First-principles data

Compound  Symmetry  Case  Functional  Result
Pd₄CoFe₃  C2/m, No. 12  -  DFT (PBEsol)  average DOS within approximately ±0.2 eV of the Fermi level 0.728 states/eV per atom; spin polarization near EF -60.60 %; maximum site-projected spin moment 2.930 μB
CoRh₂Nb  P4/mmm, No. 123  -  DFT (r2SCAN)  average DOS within approximately ±0.2 eV of the Fermi level 0.613 states/eV per atom; ⟨vF⟩ 4.351 10⁵ m/s; VRH shear modulus G 149.3 GPa; Hill-averaged Young's modulus 377.4 GPa; C11 409.7 GPa; C12 187.5 GPa
CuAu  Pm3̄m, No. 221  -1.2% equibiaxial strain in (001)  DFT (r2SCAN)  average DOS within approximately ±0.2 eV of the Fermi level 0.292 states/eV per atom; ⟨vF⟩ 11.13 10⁵ m/s; mean in-plane stress σ∥ (positive = tensile) 1.064 GPa
Zr₆N  P3̄1m, No. 162  -  WC  average DOS within approximately ±0.2 eV of the Fermi level 0.929 states/eV per atom
CuCo₂CrN  P4/mmm, No. 123  at the lattice parameters of CrCo₂PdN  BEEF-vdW  average DOS within approximately ±0.2 eV of the Fermi level 0.777 states/eV per atom; spin polarization near EF -35.89 %; maximum site-projected spin moment 2.161 μB
ZnAu₅Ag₄  P2/m, No. 10  +0.5% uniaxial strain parallel to [100]  r2SCAN+SOC  average DOS within approximately ±0.2 eV of the Fermi level 0.268 states/eV per atom
TiTa2Al2  P4/mbm  on the lattice of TiMo2Al2  MS-B86bl  average DOS within approximately ±0.2 eV of the Fermi level 0.611 states/eV per atom
Sc₂PSe  Pmmn, No. 59  at the lattice parameters of Sc₂AsSe  optB86b-vdW  average DOS within approximately ±0.2 eV of the Fermi level 0.374 states/eV per atom